DFT results

Ba₆Sn₃Al₂In (Cm) by PET-OMat-S (machine-learned potential) -> volume 45 Å³/atom